Relaxed structures from a DFT study of interstitial Cu at the P core of the 30° Shockley partial in InP (F-43m)

They can include metastable forms and reference structures, such as a clean host or a free molecule. Learned potentials proposed many of the starting structures, and made any amorphous part.

The defect in the dipole's cell (CuIn288P288, charge -1), relaxed in r2SCAN:
577
Lattice="22.3452 -20.4671 0.9988 21.172 20.4671 -0.9253 0 0 16.707" pbc="T T T"
P 13.01 9.791 -0.405
In 27.556 7.227 -0.254
P 27.523 9.783 -0.254
In 15.438 10.632 -0.273
In 29.918 10.664 -0.34
P 17.9 6.387 -0.227
P 25.15 6.377 -0.194
In 20.318 7.228 -0.191
P 20.293 9.785 -0.205
In 22.707 10.636 -0.2
P 15.47 13.193 -0.246
P 22.714 13.193 -0.158
In 17.895 14.042 -0.167
In 25.123 14.053 -0.195
In 25.223 3.822 -0.135
P 17.966 16.599 -0.071
P 25.167 16.61 -0.108
In 15.765 0.427 0.021
In 22.946 0.416 0.024
In 20.39 17.467 -0.047
P 13.388 -0.434 0.106
In 28 -2.98 0.235
In 13.489 -2.99 0.274
P 30.533 -7.23 0.392
P 32.977 -3.743 0.369
In 11.163 -6.457 0.466
In 32.952 -6.323 0.484
P 11.134 -3.927 0.466
P 8.744 -7.263 0.624
In 6.398 -2.97 0.751
In 35.417 -2.929 0.853
P 6.498 -0.41 0.912
In 4.133 0.445 0.991
P 42.946 -0.442 1.119
In 40.558 0.424 1.179
P 35.617 -0.398 1.285
P 4.414 2.996 1.253
In 6.864 3.825 1.319
P 6.927 6.389 1.428
In 35.928 3.884 1.522
P 35.975 6.434 1.56
In 9.367 7.2 1.615
P 11.889 2.931 1.734
P 33.523 3.127 1.691
In 31.151 7.295 1.704
P 31.133 9.84 1.732
In 11.798 10.672 1.665
In 14.298 3.825 1.845
P 14.249 6.386 1.764
P 28.768 6.389 1.829
P 16.659 9.788 1.825
In 26.316 10.628 1.842
In 28.83 3.829 1.889
P 21.529 6.376 1.904
In 16.672 7.229 1.85
In 23.94 7.224 1.894
P 23.907 9.779 1.886
In 19.08 10.635 1.882
P 19.099 13.193 1.923
P 26.306 13.181 1.883
In 21.516 14.049 1.939
P 31.265 -0.455 1.978
P 19.186 2.976 1.952
P 26.432 2.971 1.957
In 21.598 3.82 1.968
P 21.578 16.606 2.034
In 23.994 17.475 2.003
P 9.919 -0.61 2.135
P 24.182 -0.442 2.107
In 19.328 0.423 2.117
In 26.58 0.416 2.07
P 16.924 -0.425 2.156
In 12.193 0.419 2.215
P 19.529 -17.483 2.303
In 21.936 -16.62 2.259
P 22.009 -14.061 2.34
In 24.425 -13.209 2.349
In 21.998 -6.392 2.338
P 21.933 -3.838 2.259
In 17.08 -2.977 2.286
In 24.345 -2.993 2.269
In 33.507 0.661 2.334
In 17.204 -13.192 2.399
P 24.449 -10.65 2.375
P 17.207 -10.638 2.424
In 19.614 -9.793 2.376
In 26.871 -9.809 2.42
P 19.588 -7.238 2.354
P 26.861 -7.249 2.385
In 14.743 -6.385 2.436
P 14.681 -3.829 2.379
P 29.236 -3.84 2.356
In 31.654 -2.952 2.394
In 29.282 -6.398 2.46
P 31.732 -10.687 2.562
In 12.372 -9.792 2.552
P 12.344 -7.239 2.579
P 34.166 -7.219 2.601
In 9.947 -3.077 2.589
In 7.534 -6.434 2.727
In 36.601 -6.4 2.83
P 7.548 -3.894 2.81
P 36.66 -3.841 2.923
In 39.107 -3.011 3.023
In 7.803 0.445 3
P 2.993 -0.431 3.099
P 39.365 -0.462 3.247
In 0.601 0.433 3.162
In 36.976 0.369 3.356
P 8.106 2.969 3.423
P 37.1 2.953 3.573
P 10.584 6.315 3.734
In 34.775 7.276 3.658
In 10.575 3.727 3.754
In 32.382 3.989 3.806
P 32.347 6.517 3.796
In 13.001 7.212 3.834
P 13.009 9.787 3.774
In 29.929 10.658 3.837
In 27.56 7.238 3.919
P 27.527 9.792 3.922
In 15.434 10.636 3.903
P 15.46 13.2 3.931
P 15.534 2.968 3.968
P 30.039 2.968 3.963
In 17.955 3.819 4.026
In 25.221 3.823 4.037
P 17.893 6.376 3.951
P 25.155 6.379 3.979
In 20.311 7.223 3.987
P 20.29 9.781 3.972
In 22.705 10.634 3.978
P 22.716 13.192 4.019
In 17.886 14.042 4.013
In 25.127 14.051 3.986
In 30.126 0.388 4.105
P 22.819 2.97 4.062
P 17.95 16.599 4.117
P 25.18 16.611 4.076
In 20.373 17.466 4.131
P 27.738 -0.453 4.194
P 20.579 -0.436 4.191
In 15.697 0.421 4.244
In 22.973 0.418 4.181
P 23.134 -17.474 4.343
In 25.557 -16.616 4.346
In 20.716 -2.988 4.337
In 18.318 -16.631 4.4
P 25.633 -14.056 4.44
In 20.801 -13.211 4.433
P 23.214 -7.244 4.433
In 18.377 -6.392 4.441
P 18.314 -3.839 4.363
P 25.57 -3.848 4.375
In 27.988 -2.995 4.418
P 13.286 -0.434 4.391
P 18.393 -14.068 4.473
In 28.06 -13.211 4.507
P 20.818 -10.651 4.461
P 28.094 -10.647 4.522
In 16.001 -9.795 4.519
In 23.232 -9.801 4.459
P 15.974 -7.243 4.502
In 25.633 -6.404 4.462
P 32.99 -3.731 4.543
In 13.483 -2.985 4.478
P 13.6 -10.648 4.606
In 30.523 -9.799 4.631
P 30.535 -7.225 4.569
In 11.133 -6.39 4.685
In 32.955 -6.315 4.66
P 11.09 -3.824 4.737
P 8.739 -7.261 4.805
In 6.423 -3.003 4.934
In 35.455 -2.972 5.022
P 6.65 -0.441 5.108
In 33.59 0.654 5.131
In 4.241 0.435 5.181
P 42.889 -0.44 5.294
In 40.497 0.427 5.374
P 4.431 2.991 5.432
P 35.832 -0.474 5.486
In 6.87 3.835 5.501
P 6.928 6.395 5.605
In 35.953 3.891 5.674
P 35.982 6.438 5.73
In 9.365 7.207 5.792
In 11.797 10.673 5.841
P 11.837 2.879 5.926
P 33.565 3.103 5.863
P 14.231 6.354 5.945
In 31.143 7.296 5.904
P 31.133 9.837 5.917
In 14.271 3.785 6.028
In 28.818 3.831 6.03
P 28.761 6.39 6.001
In 16.657 7.212 6.026
P 16.651 9.775 5.998
In 26.317 10.624 6.02
P 19.2 2.976 6.124
P 26.423 2.97 6.129
In 21.609 3.823 6.143
P 21.533 6.378 6.079
In 23.944 7.223 6.068
P 23.908 9.778 6.062
In 19.073 10.624 6.058
P 19.096 13.183 6.096
P 26.304 13.177 6.066
In 21.511 14.044 6.113
P 31.469 -0.383 6.182
P 21.569 16.601 6.204
In 23.98 17.476 6.175
P 17.004 -0.441 6.282
P 24.157 -0.446 6.29
In 19.387 0.426 6.267
In 26.545 0.416 6.267
In 21.925 -16.617 6.436
P 21.931 -3.84 6.437
In 24.342 -2.996 6.447
P 19.513 -17.481 6.48
P 22.003 -14.058 6.517
In 24.42 -13.202 6.525
P 19.588 -7.239 6.531
In 21.997 -6.394 6.515
P 14.729 -3.868 6.528
P 29.261 -3.817 6.53
In 17.114 -2.994 6.45
In 17.21 -13.191 6.572
P 17.208 -10.638 6.601
P 24.449 -10.643 6.551
In 19.615 -9.793 6.552
In 26.872 -9.8 6.602
P 26.869 -7.238 6.563
In 14.769 -6.419 6.6
In 29.293 -6.38 6.637
In 31.683 -2.907 6.57
In 12.108 0.388 6.554
P 31.73 -10.684 6.74
In 12.386 -9.844 6.704
P 12.38 -7.304 6.704
P 34.162 -7.219 6.777
In 7.536 -6.449 6.915
In 9.936 -3.11 6.931
In 36.597 -6.404 7.019
P 7.531 -3.904 7.02
P 36.645 -3.847 7.129
In 39.084 -2.995 7.208
P 2.975 -0.428 7.229
In 0.589 0.438 7.299
In 7.67 0.44 7.299
P 39.3 -0.442 7.457
In 36.912 0.453 7.604
P 8.088 2.965 7.605
P 9.934 -0.636 7.769
P 37.097 3.008 7.762
In 34.771 7.256 7.837
P 10.577 6.318 7.91
P 13.007 9.786 7.949
In 10.565 3.734 7.951
In 32.366 3.899 7.955
P 32.356 6.45 7.963
In 12.998 7.211 8.011
In 29.917 10.645 8.019
P 15.562 2.972 8.138
P 29.999 2.998 8.13
P 17.899 6.386 8.125
In 27.556 7.221 8.1
P 20.289 9.783 8.149
P 27.521 9.776 8.101
In 15.435 10.628 8.08
P 15.465 13.189 8.107
In 30.178 0.451 8.211
P 22.823 2.969 8.241
In 17.974 3.833 8.195
In 25.227 3.821 8.217
P 25.15 6.376 8.158
In 20.318 7.227 8.162
In 22.703 10.631 8.155
P 22.704 13.186 8.197
In 17.889 14.039 8.185
In 25.113 14.039 8.165
P 27.785 -0.436 8.343
P 17.955 16.596 8.28
P 25.135 16.593 8.254
In 20.376 17.467 8.304
P 20.573 -0.435 8.38
In 15.867 0.436 8.373
In 22.967 0.416 8.371
P 23.131 -17.472 8.515
In 25.555 -16.612 8.519
P 18.319 -3.842 8.547
In 20.719 -2.987 8.517
P 13.534 -0.492 8.475
In 18.327 -16.617 8.584
P 25.63 -14.053 8.612
In 20.8 -13.204 8.612
P 20.819 -10.645 8.64
In 23.233 -9.796 8.637
P 23.217 -7.238 8.61
In 18.378 -6.397 8.621
In 25.635 -6.395 8.638
P 25.578 -3.838 8.551
In 13.559 -3.047 8.636
In 27.998 -2.981 8.588
P 18.393 -14.057 8.654
In 28.06 -13.219 8.689
P 28.092 -10.653 8.701
In 15.996 -9.807 8.699
P 15.976 -7.254 8.687
P 30.531 -7.227 8.747
P 32.976 -3.741 8.723
P 13.594 -10.663 8.789
In 30.519 -9.801 8.808
In 11.187 -6.577 8.831
In 32.951 -6.321 8.838
P 11.238 -4.064 8.852
P 8.744 -7.282 8.985
In 6.358 -3.002 9.121
In 35.417 -2.928 9.205
P 6.399 -0.443 9.299
In 4.062 0.467 9.374
P 42.921 -0.441 9.456
In 40.538 0.428 9.523
P 35.618 -0.396 9.637
P 4.407 3.005 9.616
In 6.869 3.816 9.694
P 6.925 6.381 9.79
In 35.927 3.882 9.877
P 35.973 6.431 9.918
P 9.986 -0.65 10.021
P 33.522 3.125 10.046
In 9.362 7.203 9.974
In 11.796 10.672 10.018
P 11.901 2.912 10.075
P 14.249 6.379 10.116
In 31.149 7.281 10.058
P 31.137 9.824 10.087
In 14.31 3.818 10.198
In 28.829 3.824 10.243
P 28.765 6.383 10.183
In 16.672 7.226 10.204
In 23.945 7.228 10.247
P 16.657 9.785 10.178
P 23.912 9.783 10.239
In 19.077 10.631 10.236
In 26.321 10.632 10.196
P 26.317 13.187 10.236
P 31.264 -0.455 10.333
P 19.2 2.979 10.301
P 26.431 2.969 10.312
In 21.609 3.827 10.319
P 21.534 6.381 10.256
P 19.092 13.189 10.276
In 21.506 14.043 10.294
In 26.581 0.415 10.427
P 21.554 16.6 10.388
In 23.964 17.47 10.361
P 17.009 -0.435 10.494
P 24.183 -0.441 10.466
In 12.267 0.395 10.483
In 19.39 0.43 10.467
In 21.927 -16.614 10.612
P 21.935 -3.836 10.617
In 17.126 -2.988 10.636
In 24.347 -2.992 10.624
P 19.52 -17.481 10.657
P 22.002 -14.056 10.694
In 24.418 -13.205 10.702
P 24.445 -10.646 10.729
In 19.613 -9.793 10.732
P 19.589 -7.238 10.712
P 26.857 -7.245 10.741
In 21.999 -6.391 10.694
P 14.744 -3.87 10.733
P 29.233 -3.839 10.71
In 31.653 -2.952 10.748
In 33.508 0.659 10.689
In 17.202 -13.194 10.755
P 17.206 -10.64 10.783
In 26.867 -9.804 10.778
In 14.773 -6.422 10.785
In 29.28 -6.396 10.816
P 31.729 -10.686 10.916
In 12.393 -9.862 10.904
P 12.393 -7.327 10.922
In 9.989 -3.12 10.85
P 34.164 -7.219 10.954
In 7.547 -6.423 11.086
In 36.599 -6.4 11.183
P 7.57 -3.874 11.161
P 36.656 -3.841 11.276
In 7.831 0.391 11.265
In 39.103 -3.01 11.378
P 2.906 -0.437 11.442
In 0.537 0.442 11.51
P 39.362 -0.461 11.601
In 36.974 0.371 11.711
P 8.15 2.915 11.762
P 37.096 2.954 11.931
In 34.778 7.268 12.025
In 10.611 3.721 12.113
P 10.59 6.31 12.08
P 13.01 9.789 12.125
In 32.382 3.987 12.162
P 32.348 6.514 12.153
In 13.005 7.215 12.186
In 29.928 10.655 12.187
P 15.555 2.977 12.317
P 30.038 2.967 12.319
P 17.901 6.384 12.303
P 25.155 6.379 12.334
In 20.318 7.227 12.34
In 27.56 7.236 12.273
P 20.294 9.784 12.325
P 27.527 9.79 12.275
In 15.435 10.638 12.256
In 22.707 10.636 12.331
P 15.458 13.201 12.284
In 25.126 14.053 12.336
P 22.82 2.972 12.417
In 17.971 3.827 12.374
In 25.221 3.823 12.392
P 22.716 13.193 12.371
In 17.884 14.042 12.368
P 25.174 16.609 12.418
In 15.761 0.428 12.542
In 22.978 0.419 12.545
In 30.125 0.388 12.462
P 17.944 16.6 12.472
In 20.365 17.467 12.49
P 13.381 -0.453 12.621
P 27.736 -0.452 12.553
P 20.584 -0.433 12.566
P 23.12 -17.47 12.696
In 25.544 -16.606 12.705
P 18.322 -3.837 12.734
P 25.567 -3.845 12.733
In 20.722 -2.986 12.699
In 18.313 -16.628 12.756
P 18.389 -14.065 12.832
P 25.627 -14.048 12.792
In 20.797 -13.208 12.79
P 20.815 -10.648 12.819
In 23.229 -9.799 12.815
P 23.211 -7.242 12.791
In 18.38 -6.391 12.803
In 25.63 -6.401 12.819
In 13.512 -3.008 12.796
In 27.986 -2.994 12.774
In 28.057 -13.214 12.866
P 28.093 -10.649 12.875
In 16.003 -9.797 12.882
P 15.979 -7.246 12.875
P 30.535 -7.225 12.923
P 32.99 -3.731 12.897
P 13.605 -10.657 12.985
In 30.522 -9.8 12.986
In 11.162 -6.45 12.984
In 32.954 -6.315 13.014
P 11.142 -3.906 12.97
P 8.748 -7.266 13.155
In 6.409 -2.976 13.281
In 35.456 -2.972 13.378
P 6.559 -0.414 13.374
In 4.175 0.441 13.487
In 33.593 0.653 13.487
P 42.873 -0.441 13.661
In 40.486 0.426 13.735
P 35.836 -0.474 13.843
P 4.428 2.992 13.777
In 6.886 3.801 13.836
P 6.934 6.371 13.947
In 35.953 3.893 14.035
P 35.982 6.44 14.099
In 9.37 7.196 14.143
P 33.565 3.103 14.219
In 11.797 10.671 14.194
P 11.896 2.928 14.264
P 14.25 6.383 14.294
In 31.144 7.302 14.258
P 31.133 9.843 14.271
P 9.849 -0.6 14.429
In 14.306 3.822 14.379
In 28.818 3.833 14.385
P 21.534 6.378 14.434
P 28.762 6.392 14.356
In 16.673 7.23 14.379
In 23.944 7.224 14.423
P 16.659 9.789 14.352
P 23.91 9.78 14.416
In 19.081 10.633 14.411
In 26.318 10.628 14.373
P 19.101 13.19 14.449
P 26.308 13.18 14.413
P 31.471 -0.383 14.536
P 19.197 2.978 14.481
P 26.422 2.971 14.485
In 21.606 3.823 14.498
In 21.516 14.048 14.466
In 23.99 17.479 14.524
P 16.967 -0.428 14.648
In 19.36 0.427 14.632
In 26.542 0.417 14.626
P 21.577 16.605 14.556
P 24.154 -0.445 14.656
In 12.15 0.401 14.7
P 19.509 -17.481 14.835
In 21.919 -16.615 14.792
P 21.928 -3.837 14.802
In 17.097 -2.981 14.808
In 24.34 -2.994 14.806
P 22.001 -14.057 14.872
In 17.209 -13.188 14.933
In 24.417 -13.2 14.881
P 24.449 -10.641 14.905
In 19.613 -9.79 14.912
P 19.585 -7.235 14.896
P 26.869 -7.237 14.917
In 21.995 -6.392 14.875
P 14.705 -3.842 14.897
P 29.262 -3.817 14.884
In 31.683 -2.908 14.924
P 17.206 -10.634 14.967
In 26.872 -9.799 14.955
In 14.757 -6.396 14.959
In 29.294 -6.38 14.991
P 31.732 -10.692 15.091
In 12.381 -9.818 15.071
P 12.365 -7.274 15.07
P 34.163 -7.22 15.131
In 9.94 -3.071 15.083
In 7.537 -6.431 15.259
P 7.544 -3.891 15.345
In 36.597 -6.404 15.373
P 36.646 -3.847 15.484
In 7.723 0.449 15.532
In 39.085 -2.996 15.567
P 2.979 -0.427 15.577
In 0.595 0.436 15.658
P 39.304 -0.444 15.824
In 36.915 0.451 15.964
P 8.107 2.967 15.951
P 37.099 3.005 16.119
In 34.766 7.28 16.199
In 10.585 3.723 16.288
In 32.367 3.905 16.309
P 10.585 6.314 16.26
P 32.356 6.458 16.318
In 13.002 7.216 16.362
P 15.554 2.977 16.496
P 30.001 3.001 16.484
Cu 9.919 -0.626 16.64
In 30.179 0.454 16.565
P 22.818 2.969 16.598
In 17.965 3.83 16.551
P 20.545 -0.432 16.747
P 27.787 -0.435 16.697
P 23.134 -17.473 16.864
In 18.329 -16.619 16.941
In 25.559 -16.614 16.867
P 18.296 -3.83 16.91
P 25.581 -3.839 16.905
In 20.701 -2.984 16.876
P 18.396 -14.059 17.01
P 25.634 -14.055 16.963
In 20.803 -13.205 16.969
In 28.066 -13.225 17.03
P 28.095 -10.657 17.048
P 20.823 -10.646 16.995
In 23.235 -9.797 16.992
P 23.219 -7.24 16.965
In 18.364 -6.386 16.98
In 25.637 -6.395 16.992
In 15.989 -9.788 17.058
P 15.957 -7.233 17.051
P 13.583 -10.633 17.159
In 30.522 -9.805 17.159
